1. tetragonal BaCuF$_4$ (space group P4/mbm, tetragonal): SevenNet-l3i5 (machine-learned potential) shear modulus (VRH average) 18.02 GPa, modulus of elasticity (Hill average) 48.69 GPa, Poisson's ratio (Voigt–Reuss–Hill average) 0.351, v$_L$ (polycrystal) 4.166 km/s, v$_t$ (polycrystal) 1.995 km/s, Debye characteristic temperature from elastic data 260.1 K
2. trigonal MgHg$_2$Zn$_3$Se$_6$ (space group P3m1, trigonal): PET-OMAD-S+D3(BJ) (machine-learned potential) shear modulus (VRH average) 16.79 GPa, modulus of elasticity (Hill average) 45.95 GPa, elastic stiffness constant C$_{11}$ 79.51 GPa, elastic stiffness constant C$_{12}$ 48.99 GPa, elastic stiffness constant C$_{13}$ 41.01 GPa, elastic stiffness constant C$_{33}$ 104.8 GPa
3. NaAlI4 (space group I-4): PET-OMat-S (machine-learned potential) shear modulus (VRH average) 1.72 GPa, modulus of elasticity (Hill average) 4.35 GPa, elastic stiffness constant C$_{11}$ 5.42 GPa, elastic stiffness constant C$_{12}$ 0.55 GPa, elastic stiffness constant C$_{13}$ 2.87 GPa, elastic stiffness constant C$_{33}$ 4.47 GPa
4. KAuI2 (space group P63/mmc): DFT (PBEsol) shear modulus (VRH average) 1.11 GPa, modulus of elasticity (Hill average) 3.18 GPa, elastic stiffness constant C$_{11}$ 7.71 GPa, elastic stiffness constant C$_{12}$ 5.30 GPa, elastic stiffness constant C$_{13}$ 7.66 GPa
5. orthorhombic ordered Sc$_{0.5}$In$_{0.5}$N (space group Cmmm, orthorhombic): DFT (PBEsol) shear modulus (VRH average) 116.2 GPa, modulus of elasticity (Hill average) 290.6 GPa, Poisson's ratio (Voigt–Reuss–Hill average) 0.250, v$_L$ (polycrystal) 7.307 km/s, v$_t$ (polycrystal) 4.216 km/s
6. Ca2NbO3 (space group C2/m): DFT (PBEsol) shear modulus (VRH average) 83.35 GPa, modulus of elasticity (Hill average) 213.9 GPa, ω$_{max}$(Γ) of the simulation cell 507.9 cm^-1, Poisson's ratio (Voigt–Reuss–Hill average) 0.283, v$_L$ (polycrystal) 7.373 km/s, v$_t$ (polycrystal) 4.056 km/s
7. cubic CdRhNiSn (space group F$\bar{4}$3m, cubic): MACE-MPA-0 (machine-learned potential) shear modulus (VRH average) 22.23 GPa, modulus of elasticity (Hill average) 62.98 GPa, elastic stiffness constant C$_{11}$ 134.7 GPa, elastic stiffness constant C$_{12}$ 121.3 GPa, elastic stiffness constant C$_{44}$ 46.71 GPa, Poisson's ratio (Voigt–Reuss–Hill average) 0.416
8. NiPt5Cu4Ga2 (space group C2/m): MACE-MPA-0 (machine-learned potential) shear modulus (VRH average) 63.37 GPa, modulus of elasticity (Hill average) 170.1 GPa, ω$_{max}$(Γ) of the simulation cell 216.8 cm^-1, Ni$_3$Cu$_2$Ga–Pt$_3$Cu$_2$Ga mixing energy (Cmmm endmembers as reference) -2.785 meV/atom, Poisson's ratio (Voigt–Reuss–Hill average) 0.342, v$_L$ (polycrystal) 4.288 km/s
9. tetragonal Sc$_2$CrN$_3$ (space group I4/mmm, tetragonal): hybrid DFT (HSE06) (remark: not the ground state) shear modulus (VRH average) 180.2 GPa, modulus of elasticity (Hill average) 427.6 GPa, elastic stiffness constant C$_{11}$ 483.8 GPa, elastic stiffness constant C$_{12}$ 101.9 GPa, elastic stiffness constant C$_{13}$ 105.2 GPa, elastic stiffness constant C$_{33}$ 455.8 GPa
10. orthorhombic WTaGe$_2$Si$_2$ (space group Amm2, orthorhombic): PET-OMat-S (machine-learned potential) shear modulus (VRH average) 130.2 GPa, modulus of elasticity (Hill average) 311.9 GPa, Poisson's ratio (Voigt–Reuss–Hill average) 0.197, v$_L$ (polycrystal) 5.758 km/s, v$_t$ (polycrystal) 3.536 km/s, Debye characteristic temperature from elastic data 470.6 K
11. tetragonal RbFeSe$_2$ (space group I$\bar{4}$m2, tetragonal): SevenNet-0 (machine-learned potential) (remark: not the ground state) shear modulus (VRH average) 12.12 GPa, modulus of elasticity (Hill average) 31.23 GPa, elastic stiffness constant C$_{11}$ 49.07 GPa, elastic stiffness constant C$_{12}$ 12.68 GPa, elastic stiffness constant C$_{13}$ 16.88 GPa, elastic stiffness constant C$_{33}$ 32.68 GPa
12. LaRhP (space group P-6m2): PET-OMAD-S (machine-learned potential) shear modulus (VRH average) 23.43 GPa, modulus of elasticity (Hill average) 65.70 GPa, elastic stiffness constant C$_{11}$ 169.1 GPa, elastic stiffness constant C$_{12}$ 138.1 GPa, elastic stiffness constant C$_{13}$ 89.86 GPa, elastic stiffness constant C$_{33}$ 107.9 GPa
13. rhombohedral ordered Zn$_{0.25}$Hg$_{0.75}$S (space group R3m, rhombohedral): BEEF-vdW shear modulus (VRH average) 15.31 GPa, modulus of elasticity (Hill average) 41.57 GPa, elastic stiffness constant C$_{11}$ 69.93 GPa, elastic stiffness constant C$_{12}$ 35.80 GPa, elastic stiffness constant C$_{13}$ 34.75 GPa, elastic stiffness constant C$_{33}$ 88.47 GPa
14. Ba3HfTi2O9 (space group P-3m1): MACE-MPA-0 (machine-learned potential) shear modulus (VRH average) 98.89 GPa, modulus of elasticity (Hill average) 246.9 GPa, elastic stiffness constant C$_{11}$ 300.9 GPa, elastic stiffness constant C$_{12}$ 99.50 GPa, elastic stiffness constant C$_{13}$ 92.10 GPa, elastic stiffness constant C$_{33}$ 302.5 GPa
15. Ag2Pt5Cu (space group I4/mmm): DFT (PBEsol) shear modulus (VRH average) 73.46 GPa, modulus of elasticity (Hill average) 198.8 GPa, elastic stiffness constant C$_{11}$ 360.7 GPa, elastic stiffness constant C$_{12}$ 136.4 GPa, elastic stiffness constant C$_{13}$ 187.1 GPa, elastic stiffness constant C$_{33}$ 284.0 GPa
16. hexagonal ordered InGa$_{0.5}$Al$_{0.5}$O$_3$ (space group P$\bar{6}$m2, hexagonal): PET-OMAD-S (machine-learned potential) shear modulus (VRH average) 81.90 GPa, modulus of elasticity (Hill average) 214.0 GPa, elastic stiffness constant C$_{11}$ 283.1 GPa, elastic stiffness constant C$_{12}$ 148.8 GPa, elastic stiffness constant C$_{13}$ 126.4 GPa, elastic stiffness constant C$_{33}$ 288.1 GPa